Calculated properties

tetragonal Pd2Ag2Al (I4/mmm), +4.5% [100]/[001] shear strain by mBEEF => density of states within about 0.2 eV of the Fermi level 0.252 states/eV per atom, energy relative to the unstrained cell 5.248 meV/atom, shear stress 2.543 GPa